| compound | case | theory | remark | E_CBM - E(−/+) [eV] |
|---|---|---|---|---|
| O-site Cl dopant in a-InGaZnO4 (3 K/ps quench) | first shell of the O site before the defect is introduced: Ga at 1.87 Å, Zn at 2.06 Å, In at 2.12 Å | HSE | a learned potential made the glass; not checked against measurements; one site in one model | -0.76 |